- cubic MnS(100)/chalcopyrite AgAlTe2(110) interface: r2SCAN+rVV10 with HSE06 band edges valence-band offset (MnS minus AgAlTe2) -0.333 eV, conduction-band offset (MnS minus AgAlTe2) 0.524 eV
- I-42d AgGaTe2(101) on P42/mnm SnO2(110): r2SCAN+rVV10 with HSE06 band edges valence-band offset (AgGaTe2 minus SnO2) 3.18 eV, conduction-band offset (AgGaTe2 minus SnO2) 1.38 eV
- tetragonal RbAgO(100)/cubic InP(110) interface: r2SCAN+rVV10 with HSE06 band edges valence-band offset (RbAgO minus InP) -0.754 eV, conduction-band offset (RbAgO minus InP) 0.745 eV
- cubic SrTiO3(110)/rhombohedral LaAlO3(10-14) interface: r2SCAN+rVV10 with HSE06 band edges valence-band offset (SrTiO3 minus LaAlO3) 0.0499 eV, conduction-band offset (SrTiO3 minus LaAlO3) -1.86 eV; vs experimental value: the interface of SrTiO3 with LaAlO3: valence band offset 0.15 eV (LaAlO3's edge is the higher)
- cubic CuBr(110)/orthorhombic Ca3SiO(100) interface: r2SCAN+rVV10 with HSE06 band edges valence-band offset (CuBr minus Ca3SiO) -1.15 eV, conduction-band offset (CuBr minus Ca3SiO) 0.481 eV
- tetragonal BaTiO3(110)/SiO2(100) (P41212) interface: r2SCAN+rVV10 with HSE06 band edges valence-band offset (BaTiO3 minus SiO2) 1.52 eV, conduction-band offset (BaTiO3 minus SiO2) -2.75 eV
- rhombohedral Ba3As2O8(0001)/palmierite-type Ba3V2O8(0001) interface: r2SCAN+rVV10 with HSE06 band edges valence-band offset (Ba3As2O8 minus Ba3V2O8) -0.221 eV, conduction-band offset (Ba3As2O8 minus Ba3V2O8) 0.707 eV
- F-43m SiC(110) on P212121 KAs(001): r2SCAN+rVV10 with HSE06 band edges valence-band offset (SiC minus KAs) -1.65 eV, conduction-band offset (SiC minus KAs) -0.776 eV